monoclinic ordered W$_{0.75}$Mo$_{0.25}$S$_{2}$ in Cm, monoclinic, isolated sheet, 2-layer slab; DFT-LDA; hole mass (harmonic mean over directions): 0.865 m_e
Na3SbO3 in I-43m, neutral Na vacancy, 28-atom cell; RPBE; net spin moment of the cell: 0.985 μB; largest spin moment on one atom: 0.074 μB
HfZrTiN3 in P3m1, neutral Ti-on-Hf antisite, 24-atom cell, from the pure elements; PET-OMat-S (machine-learned potential); formation energy: 0.2 eV
(10$\bar{1}$0) trigonal CrFeTe$_{2}$ surface in P$\bar{3}$m1, trigonal, 10.4-Å-thick slab; DFT (PBEsol); mean distance to the nearest neighbour: 2.570 Å; distance between the film's outermost nuclei: 9.236 Å; shortest distance between two atoms: 2.528 Å
tetragonal molybdenum monoarsenide in I4$_{1}$md, tetragonal, at a (001) biaxial strain of +0.5%; WC; density of states within about 0.4 eV of the Fermi level: 0.659 states/eV per atom
(0 1 0) monoclinic Al$_{4}$P$_{2}$AsSb surface in Cm, monoclinic, 4.1-Å-thick slab; DFT (PBE); ionization potential: 5.7 eV
(10$\bar{1}$1) corundum-type indium sesquioxide surface in R$\bar{3}$c, rhombohedral, 9.2-Å-thick slab; PET-MAD-S 1.6 (machine-learned potential); surface energy: 1.7 J/m2
NbReSi in P-62m, Ge substituting for Si (6-fold site), 16.7% Ge; revPBE; density of states within about 0.4 eV of the Fermi level: 0.612 states/eV per atom
(1 1 0) monoclinic MoGeSi surface in C2/m, monoclinic, 12.0-Å-thick slab; r2SCAN meta-GGA; work function: 5.0 eV
OsS2 in Pnnm, (100) surface, 18.0 Å film; r2SCAN meta-GGA; theoretical band gap: 0.0 eV [experimental value: bulk OsS2 (Pa-3): optical gap = 2.0 eV (300 K, direct)]
NiTi, slab cut parallel to the (010) plane, ~10 Å thick, outermost Ni replaced by Co; rev-vdW-DF2; work function: 4.4 eV
(0 1 0) monoclinic ordered Hf$_{0.5}$Zr$_{0.5}$O$_{2}$ surface in Pc, monoclinic, 15.2-Å-thick slab; DFT (PBE); ionization potential: 7.0 eV
(1 0 0) monoclinic PbSbS$_{2}$Br surface in C2/m, monoclinic, 13.7-Å-thick slab; PBE0@PBE; electron affinity: 3.8 eV
InAlSTe$_{2}$, isolated sheet; r2SCAN meta-GGA (remark: doubtful); work function: 5.6 eV
KSnAs, slab cut parallel to the (10$\bar{1}$0) plane, approximately 7 Å thick; DFT (PBEsol); ionization potential: 3.2 eV
RhO2 in P42/mnm; r2SCAN+rVV10; density of states within about 0.2 eV of the Fermi level: 0.616 states/eV per atom